We ran DFT (r2SCAN) on hexagonal SmNiZn (No. 189) and found that its λ_dip (reflectance) is 580 nm and its reflectance R(λ_dip) is 54 %.
We ran r2SCAN+rVV10 on monoclinic C13H7Cl2F4Hg2NO2 (No. 4) and found that its V_zz at the N nucleus is -2.48 ×10²¹ V/m², its electric field gradient asymmetry η at the nitrogen nucleus is 0.03, its magnitude of the N quadrupole coupling constant is 1.22 MHz and its highest zero-field quadrupole resonance frequency of the N nuclei is 0.927 MHz.
When cubic AgCuCr4Se8 (No. 216) is calculated with DFT (r2SCAN), the G is 22.1 GPa, the Young modulus is 60.5 GPa, the lateral contraction ratio ν is 0.37, the volumetric mass density is 5.76 g/cm³, the bulk modulus is 75.4 GPa and the universal anisotropy index (5G_V/G_R + K_V/K_R − 6) is 0.06.
When tetragonal Zr4Co4Si7 (No. 139) is calculated with DFT (r2SCAN), the atomic volume is 13.9 A^3/atom.
We ran r2SCAN shifted to the HSE06 gap on monoclinic NaFeNbS3 (No. 11) and found that its refractive index in the long-wavelength limit is 3.34, its high-frequency dielectric constant is 11.2, its 589 nm refractive index is 3.27, its long-wavelength Δn is 1.116, its optical birefringence at 589 nm is 1.312 and its optical absorption edge at 1 μm⁻¹ (direct transitions only) is 1.25 eV.
When orthorhombic Nb2(PO4)3 (No. 60) is calculated with DFT (r2SCAN), the E_form is -2.59 eV atom⁻¹.
We ran DFT (r2SCAN) on cubic NiRh7 (No. 225) and found that its imaginary part of the dielectric constant due to interband transitions at 3 eV is 14 and its imaginary part of the dielectric constant due to interband transitions at 5 eV is 4.0.
When orthorhombic BaLaPd2Sn4 (No. 38) is calculated with DFT (r2SCAN), the DOS at E_F is 0.40 per eV per atom.
We ran DFT (r2SCAN) on cubic TaVRuGa (No. 216) and found that its fraction of incident sunlight absorbed by an opaque specimen is 48 %, its visible transmittance T_vis at a film thickness of 10 nm is 13 % and its average interband dielectric loss factor ε″ over the 800–2500 nm band is 1.6.
When Ba3Cu2Al9 (Immm) is calculated with DFT (r2SCAN), the optical dielectric constant (real part, 633 nm) is 1.4 and the ε_2 at 633 nm is 27.
When Pb3Zr2TiO9 (Cm) is calculated with DFT (r2SCAN), the stiffness coefficient c11 is 198 GPa, the stiffness coefficient c12 is 75.7 GPa, the stiffness coefficient c13 is 112 GPa, the stiffness coefficient c22 is 242 GPa, the stiffness coefficient c23 is 99.6 GPa and the stiffness coefficient c33 is 130 GPa.
When orthorhombic BaLuAgSe3 (No. 63) is calculated with r2SCAN+rVV10 shifted to the HSE06 gap, the refractive index in the long-wavelength limit is 2.57, the high-frequency dielectric constant is 6.62, the 589 nm refractive index is 2.76, the long-wavelength Δn is 0.054, the optical birefringence at 589 nm is 0.086 and the optical absorption edge at 1 μm⁻¹ (direct transitions only) is 2.53 eV.
When Rh12Ir3Cu (P4/mmm) is calculated with DFT (r2SCAN), the avg. Bader charge (Rh) is 0.02 e, the avg. Bader charge (Ir) is -0.16 e and the avg. Bader charge (Cu) is 0.23 e.
We ran DFT (r2SCAN) on CsNaSnF6 (Pbcn) and found that its avg. Bader charge (Cs) is 0.94 e, its avg. Bader charge (Na) is 0.91 e, its avg. Bader charge (Sn) is 2.83 e and its avg. Bader charge (F) is -0.78 e.
We ran r2SCAN+rVV10 on rhombohedral CaEuTe2 (No. 166) and found that its avg. Bader charge (Ca) is 1.47 e, its avg. Bader charge (Eu) is 1.40 e and its avg. Bader charge (Te) is -1.44 e.
When PaI3Br (C2/m) is calculated with hybrid DFT (HSE06), the theoretical band gap is 2.75 eV.